Calculations on TaMo4Sb4 (I4/m) with DFT-r2SCAN yield a total magnetic moment per atom of 0.0 μB/atom.

With DFT-r2SCAN, we obtain for hexagonal Y<sub>2</sub>Co<sub>2</sub>Br (yttrium cobalt bromide) (P6<sub>3</sub>/mmc) (remark: the magnetic order is undecided) a total magnetic moment per atom of 0.6 μB/atom.

Calculations on L10 MnGa (P4/mmm) with DFT-PBE yield a total magnetic moment per atom of 1.3 μB/atom.

Calculations on NpPt2GeSi (P4/nmm) with DFT-r2SCAN yield a total magnetic moment per atom of 0.0 μB/atom.

Calculations on monoclinic Li<sub>8</sub>Fe<sub>3</sub>N<sub>6</sub> (lithium iron nitride) (C2/c) with DFT-r2SCAN yield a total magnetic moment per atom of 0.0 μB/atom.

Calculations on orthorhombic perovskite lanthanum indate with DFT-HSE06 yield a total magnetic moment per atom of 0.0 μB/atom.

Calculations on monoclinic (C<sub>3</sub>H<sub>3</sub>N<sub>3</sub>)<sub>2</sub>(I<sub>2</sub>) (C2/m) with r2SCAN+D4 yield a total magnetic moment per atom of 0.0 μB/atom.

With DFT-r2SCAN, we obtain for triclinic MoLiNF<sub>5</sub> (P-1) a total magnetic moment per atom of 0.0 μB/atom.

With DFT-r2SCAN, we obtain for brannerite-type manganese metavanadate (C2/m) (remark: the magnetic order is undecided) a total magnetic moment per atom of 0.0 μB/atom.

With DFT-r2SCAN, we obtain for Cd5Ni2O8 (Immm) a total magnetic moment per atom of 0.0 μB/atom.

With DFT-r2SCAN, we obtain for LaPt2Al (Pnma) a total magnetic moment per atom of 0.0 μB/atom.

Calculations on hexagonal boron nitride (P-6m2) with r2SCAN+rVV10 yield a total magnetic moment per atom of 0.0 μB/atom.

With DFT-r2SCAN, we obtain for orthorhombic Mn<sub>3</sub>Se<sub>2</sub>S (Cmcm) a total magnetic moment per atom of 0.0 μB/atom.

Calculations on hexagonal intermetallic YMgTl (P6<sub>3</sub>mc) with DFT-r2SCAN yield a total magnetic moment per atom of 0.0 μB/atom.

Calculations on cubic intermetallic Li<sub>2</sub>MgIn (Fm-3m) with DFT-r2SCAN yield a total magnetic moment per atom of 0.0 μB/atom.

Calculations on Lu3HfIr4 (Im-3m) with DFT-PBE yield a total magnetic moment per atom of 0.0 μB/atom.